First-principles data

| crystal | space group | functional | remark | result |
|---|---|---|---|---|
| UOS | P4/nmm | r²SCAN | - | current spin polarization 100 % |
| hexagonal Sc$_2$Fe$_3$Cu intermetallic | P6$_3$/mmc | r²SCAN | - | principal EFG component V$_{zz}$ at the Cu site -3.82 ×10²¹ V/m²; EFG asymmetry parameter η at the Cu site 0.00; absolute value of the nuclear quadrupole coupling constant of copper 20.3 MHz; highest NQR transition frequency for Cu 10.2 MHz |
| cubic Fr$_2$RbAsF$_6$ | Fm-3m | HSE06 | - | calculated smallest direct gap 5.91 eV; calculated SOC-corrected band gap 5.70 eV; calculated direct band gap with SOC 5.89 eV |
| NaMn(SCN)3·3H2O | #147 | r2SCAN+rVV10 | - | principal EFG component V$_{zz}$ at the Mn site 2.08 ×10²¹ V/m²; EFG asymmetry parameter η at the Mn site 0.00; absolute value of the nuclear quadrupole coupling constant of manganese 16.6 MHz; highest NQR transition frequency for Mn 4.99 MHz; principal EFG component V$_{zz}$ at the C site -3.43 ×10²¹ V/m²; EFG asymmetry parameter η at the C site 0.12 |
| monoclinic AgInGa$_2$ intermetallic | P2$_1$/m | r²SCAN | - | Ag 4d PDOS per atom integrated over occupied states 9.7; band center ε_4d − E$_F$ of occupied Ag states -5.62 eV; In 5s PDOS per atom integrated over occupied states 1.3; band center ε_5s − E$_F$ of occupied In states -4.95 eV; In 5p PDOS per atom integrated over occupied states 1.8; band center ε_5p − E$_F$ of occupied In states -3.80 eV |
| LaY2Ir9 | R-3m | r²SCAN | - | colour parameter L* 84; a* (CIELAB colour) 0.00; color parameter b* 5; C* 5 |
| monoclinic Np(OH)$_2$Cl | P2$_1$/m | r²SCAN | - | electron band mass 40.00 m_e |
| monoclinic calcium platinum silicide (Ca$_3$Pt$_4$Si$_2$) | C2/m | r²SCAN | - | Pt 5d PDOS per atom integrated over occupied states 9.2; band center ε_5d − E$_F$ of occupied Pt states -3.44 eV; Si 3p PDOS per atom integrated over occupied states 3.0; band center ε_3p − E$_F$ of occupied Si states -3.81 eV |
| monoclinic vanadium oxide (V$_3$O$_7$) | P2$_1$ | r2SCAN+U | - | V 3d PDOS per atom integrated over occupied states 2.8; normalized first moment of the occupied V 3d projected density of states about the VBM -4.34 eV; O 2p PDOS per atom integrated over occupied states 4.8; normalized first moment of the occupied O 2p projected density of states about the VBM -3.79 eV |
| C12H11IN2S | Cc | r2SCAN+rVV10 | - | electron band mass 6.40 m_e |
| tetragonal Nd$_2$Ti$_2$O$_5$S$_2$ | I4/mmm | r²SCAN | - | effective hole mass parallel to the ab plane 0.47 m_e |
| triclinic Mn$_3$Fe$_2$Sb(PO$_4$)$_6$ | P1 | r2SCAN+U | - | elastic tensor component C$_{44}$ 50.0 GPa; elastic tensor component C$_{55}$ 49.7 GPa; elastic tensor component C$_{66}$ 37.2 GPa; elastic tensor component C$_{14}$ 1.8 GPa; elastic tensor component C$_{15}$ 12.7 GPa; elastic tensor component C$_{16}$ -3.8 GPa |
| hexagonal barium gold silicide (Ba$_2$Au$_6$Si$_3$) | P-62m | r²SCAN | - | elastic tensor component C$_{11}$ 127 GPa; elastic tensor component C$_{12}$ 66.9 GPa; elastic tensor component C$_{13}$ 47.0 GPa; elastic tensor component C$_{33}$ 115 GPa; elastic tensor component C$_{44}$ 10.5 GPa |
| Fr2Pd3US6 | Fmmm | r2SCAN+rVV10 | One compound that might be among its lowest competing phases, Fr2Pd4U6S17 (structure by analogy, space group P4/mnc, with 58 atoms in its primitive cell), went uncalculated, so the energy above the hull may be too low | E_above_hull 0.0 meV per atom |
| Pa5Zr | C2/m | r²SCAN | - | colour parameter L* 88; a* (CIELAB colour) 0.00; color parameter b* 4; C* 4 |
| orthorhombic rubidium manganese selenide (Rb$_2$Mn$_3$Se$_4$) | Ibam | r2SCAN+rVV10 shifted to the HSE06 gap | - | optical absorption edge at 1 μm⁻¹ (direct transitions only) 3.42 eV; calculated E$_{onset}$ − E$_g$ 0.13 eV; optical absorption edge at 10 μm⁻¹ (direct transitions only) 3.81 eV; coefficient of direct absorption for 589 nm light 0.00 per μm; ideal solar cell efficiency for a 0.5 μm thick absorber with direct absorption only 1.6 % |
| Sc2ZrP3 | Pnma | r²SCAN | - | imaginary part of the interband dielectric function at 0.5 eV 22; imaginary part of the interband dielectric function at 0.75 eV 9.9; imaginary part of the interband dielectric function at 1 eV 8.8; imaginary part of the interband dielectric function at 1.25 eV 7.8; imaginary part of the interband dielectric function at 1.5 eV 7.8; imaginary part of the interband dielectric function at 2 eV 9.0 |
| orthorhombic VRhPt$_4$ intermetallic | Cmc2$_1$ | r²SCAN | - | calculated energy gap 0.00 eV |
| hexagonal YPt$_2$Zn$_3$ intermetallic | P6/mmm | r²SCAN | - | mean atoms-in-molecules (AIM) charge on Y 1.75 e; mean atoms-in-molecules (AIM) charge on Pt -1.17 e; mean atoms-in-molecules (AIM) charge on Zn 0.20 e |
| orthorhombic niobium tungsten germanide (Nb$_{14}$WGe) | Cmmm | r²SCAN | - | imaginary part of the interband dielectric function at 3 eV 19; imaginary part of the interband dielectric function at 5 eV 17 |
| Ti2Ge3 | Cmce | r²SCAN | - | bulk modulus B 117 GPa |
| cubic perovskite RbPbCl3 | Pm-3m | r2SCAN shifted to the HSE06 gap with spin–orbit coupling | - | n(0) 1.98; electronic contribution to the dielectric constant 3.90; refractive index at 589 nm 2.11; optical absorption edge at 1 μm⁻¹ (direct transitions only) 1.47 eV; calculated E$_{onset}$ − E$_g$ 0.12 eV; optical absorption edge at 10 μm⁻¹ (direct transitions only) 3.01 eV |
| monoclinic NaGeNbO$_5$ | C2/c | r2SCAN shifted to the HSE06 gap | - | n(0) 1.95; electronic contribution to the dielectric constant 3.80; refractive index at 589 nm 2.00; zero-frequency electronic birefringence Δn(0) 0.124; birefringence at 589 nm 0.145; Abbe number V$_d$ 26 |
| monoclinic C$_4$H$_9$CdCl$_3$N$_2$O | P2$_1$/c | r2SCAN+rVV10 shifted to the HSE06 gap | - | refractive index n in the crystallographic c direction at λ = 589 nm 1.67; index of refraction for b-polarized light (589 nm) 1.72; index of refraction for 589 nm light polarized perpendicular to the bc-plane 1.76 |
| orthorhombic strontium terbium oxide (SrTb$_2$O$_4$) | Pnma | r²SCAN | - | elastic tensor component C$_{11}$ 156 GPa; elastic tensor component C$_{12}$ 75.3 GPa; elastic tensor component C$_{13}$ 54.1 GPa; elastic tensor component C$_{22}$ 279 GPa; elastic tensor component C$_{23}$ 90.5 GPa; elastic tensor component C$_{33}$ 224 GPa |
| rhombohedral YMgAg$_4$Al$_2$ intermetallic | R-3m | r²SCAN | - | dip position in the reflection spectrum 520 nm; dip reflectance 47 % |
| monoclinic lithium yttrium iodide (Li$_3$YI$_6$) | C2 | r2SCAN+rVV10 | - | electron effective mass for density of states calculations 2.7 m_e; electron effective density of states (Nc) at room temperature 1.1e+20 per cm³; spacing of the two lowest CBs 0.07 eV; m$_h$* 1.5 m_e; DOS effective mass m*$_{DOS}$ (holes) 3.6 m_e; effective density of states in the valence band at room temperature 1.7e+20 per cm³ |
| cubic YCu$_6$O$_8$Cl | Fm-3m | r²SCAN | - | net magnetization 0.12 μB per atom |
| tetragonal Ti$_2$Pd$_3$Ag intermetallic | P4mm | r²SCAN | - | V/N 15.6 Å³ per atom |
| tetragonal Ag$_2$Au$_5$Zn intermetallic | I4/mmm | r²SCAN | - | rigidity modulus 24.7 GPa; modulus of elasticity 70.0 GPa; Poisson's ratio 0.41; mass density 15.4 g/cm^3; inverse volume compressibility 136 GPa; A$_U$ 0.75 |
| CaTiPd6 | P4/mmm | r²SCAN | - | avg. Bader vol. (Ca) 11.4 Å^3; avg. Bader vol. (Ti) 9.6 Å^3; avg. Bader vol. (Pd) 17.7 Å^3 |
| Zr2Cu2Si3 | Cmcm | r²SCAN | - | mean atoms-in-molecules (AIM) charge on Zr 1.49 e; mean atoms-in-molecules (AIM) charge on Cu -0.37 e; mean atoms-in-molecules (AIM) charge on Si -0.75 e |